MgPd₄Bi [C2/m] was studied in r2SCAN meta-GGA, where its shortest Mg–Pd bond length equals 2.77 Å, its shortest Pd–Pd bond length equals 2.77 Å and its shortest Pd–Bi bond length equals 2.86 Å.